Calculated properties

[r²SCAN+rVV10] bare (1-102) surface of α-Al2O3, etch step *OH + *OH → *O + H2O(g) (H2O forming from OH and a neighbouring OH; once the site has reacted with 2 HF), simulation cell of 1.22 nm² (remark: the initial surface may have a lower form): computed pre-reaction bandgap of the thin slab with surface states = 4.72 eV
[HSE06-D3(BJ)//r²SCAN+rVV10] (2×1)-reconstructed Si0.5Ge0.5(100) surface with each dimer atom terminated by one hydrogen atom, etch step (*Ge)2(*SiH)Ge• + SF4(g) → (*Ge)2(*SiH)GeF + SF3(g) (the dangling bond taking F from SF4), simulation cell of 1.22 nm² (remark: its k-points omit Γ, so the gap may be too wide; one random arrangement of the alloy): computed pre-reaction bandgap of the thin slab with surface states = 1.24 eV, vacuum-referenced highest occupied eigenvalue of the slab prior to the step = -5.15 eV, pre-reaction lowest unoccupied energy level of the slab with respect to vacuum = -3.92 eV, computed thin-slab bandgap (transition state, surface states included) = 1.32 eV
[HSE06-D3(BJ)//r²SCAN+rVV10] unpassivated GaAs(110) surface, etch step (*As)2(*AsH)GaCl → the surface without it + GaCl(g) (GaCl leaving; once the site has reacted with 1 HCl), simulation cell of 1.35 nm² (remark: its k-points omit Γ, so the gap may be too wide): computed pre-reaction bandgap of the thin slab with surface states = 2.05 eV, vacuum-referenced highest occupied eigenvalue of the slab prior to the step = -5.94 eV, pre-reaction lowest unoccupied energy level of the slab with respect to vacuum = -3.89 eV, computed band gap Eg of the thin slab after reaction (surface states included, any gas-phase product removed) = 1.75 eV, highest occupied orbital energy ε_HOMO of the slab relative to E_vac (post-step, any volatile product removed) = -5.64 eV, lowest unoccupied orbital energy ε_LUMO of the slab relative to E_vac (post-step, any volatile product removed) = -3.89 eV
[HSE06-D3(BJ)//r²SCAN+rVV10] H-terminated Ge(111) (one H per surface Ge atom), etch step (*Ge)SiCl3 + HF(g) → *GeH + SiCl3F(g) (HF breaking the last Si-Ge back bond), simulation cell of 1.25 nm² (remark: its k-points omit Γ, so the gap may be too wide): computed pre-reaction bandgap of the thin slab with surface states = 1.82 eV, vacuum-referenced highest occupied eigenvalue of the slab prior to the step = -5.17 eV, pre-reaction lowest unoccupied energy level of the slab with respect to vacuum = -3.34 eV, computed thin-slab bandgap (transition state, surface states included) = 1.83 eV, computed band gap Eg of the thin slab after reaction (surface states included, any gas-phase product removed) = 1.82 eV, highest occupied orbital energy ε_HOMO of the slab relative to E_vac (post-step, any volatile product removed) = -4.87 eV